[PET-MAD-S 1.6 (machine-learned potential)] RbHgF (P4/nmm) (remark: without LO-TO splitting): maximum zone-center phonon frequency (no LO-TO splitting) = 195 1/cm
[DFT (LDA)] P (R-3m), at 6 GPa: calculated minimum direct band gap = 1.105 eV; vs measured: P (A17, Cmce) at ambient pressure: band gap = 0.3 eV
[PET-MAD-S 1.6 (machine-learned potential)] TaWRu4Ag2 (C2/m): E_f = 0.27 eV/atom
[DFT-r2SCAN] Li2SrSe2 (P-3m1): calculated minimum direct band gap = 3.843 eV
[r²SCAN+D3(BJ)] AlLa2 (P4/mmm): D(E) averaged from about 0.2 eV below to about 0.2 eV above E_F = 0.917 states/eV per atom
[DFT (LDA)] LaBr2Cl (Cmcm): atomic volume = 27.8 Å^3/atom
[PET-OMAD-S (machine-learned potential)] Cs2AgRhCl6 (P-3m1), +2% biaxial strain in the (10-10) plane: atomic volume = 29.3 Å^3/atom
[vdW-DF-C09] La2Al2SeS3 (Pm): effective mass of electrons = 0.39 m_0
[DFT-PBEsol] MgHfN2 (I41/amd): calculated electronic band gap = 0.64 eV
[DFT-PBEsol] SrCa2S3 (P-3m1): lowest optical-branch frequency at the BZ center (negative for an imaginary mode) = 105.7 1/cm, ⟨ε_∞⟩ = 5.100, direction-averaged n(0) = 2.258, double refraction (n_e − n_o) = 0.004
[MACE-MPA-0+D3(BJ) (machine-learned potential)] BeZn3S4 (P-4m2): lowest optical-branch frequency at the BZ center (negative for an imaginary mode) = 78.86 1/cm
[WC] CaRhAg (Imma): D(E) averaged from about 0.2 eV below to about 0.2 eV above E_F = 0.743 states/eV per atom